Simulation summary

Q: What does r²SCAN+U+rVV10 give for Al2VBr8 in C2/c?
A: The minimum Al–Br interatomic distance is 2.26 Å and the minimum V–Br interatomic distance is 2.65 Å.

Q: What does r²SCAN give for tetragonal RaLaMgRuO<sub>6</sub> in I-4?
A: The Ru-projected spin moment magnitude from a calculation with spin-orbit coupling is 1.52 Bohr magnetons.

Q: What does r²SCAN give for hexagonal yttrium copper germanide (Y<sub>3</sub>Cu<sub>4</sub>Ge<sub>2</sub>) in P-62m?
A: The plasma frequency is 3.83 eV, the v<sub>F</sub>,rms is 4.72 ×10⁵ m/s, the ρλ is 16.6 ×10⁻¹⁶ Ω m², the smallest principal plasma frequency is 3.53 eV, the maximum plasma frequency is 4.37 eV and the figure of merit ρλ along the optimal transport axis is 11.6 ×10⁻¹⁶ Ω m².

Q: What does r²SCAN give for orthorhombic samarium cobalt carbide (SmCoC<sub>2</sub>) in Amm2?
A: The single-crystal elastic constant C11 is 231 GPa, the single-crystal elastic constant C12 is 87.2 GPa, the single-crystal elastic constant C13 is 105 GPa, the single-crystal elastic constant C22 is 373 GPa, the single-crystal elastic constant C23 is 157 GPa and the single-crystal elastic constant C33 is 314 GPa.